First-principles data

We ran PBEsol ΔSCF on r2SCAN+rVV10 geometries on a V atom (in C3H7O2V; bonded to 2 O, and to 2 O of the surface) of the adsorbed product of the step O-VO(OiPr)2* + H → O-VO(OiPr)* + iPrOH (earlier: VO(OiPr)3 binds at O-H and loses OiPr as iPrOH) on α-cristobalite SiO2(101) surface with 4.9 single silanol groups per nm² (surface concentration Γ = 0.61 nm⁻²) (remark: its lab check passed, but had no case like this; its calibration, in a metal, may not carry over; the product may have lower forms; about the mean of a spin-split line; less sure for a transition metal in a compound) and found that its V 2p3/2 core ionization energy (relative to the vacuum level of the surface with no adsorbate, calibrated using one experimental peak) is 521.04 eV.